Simulation summary

Within DFT-PBEsol, silicon diffusion along the Σ5 (210)[001] symmetric tilt grain boundary in fcc iridium (remark: the same calculation in r2SCAN missed its lab check) is found to have an activation energy for migration of the Si–vacancy pair on Ir sites along [001] of 1.44 eV, an activation energy for migration of the Si–vacancy pair on Ir sites along [1-20] of 2.25 eV, a silicon interstitial or interstitialcy migration barrier in the [001] direction of 1.86 eV and a silicon interstitial or interstitialcy migration barrier in the [1-20] direction of 2.34 eV.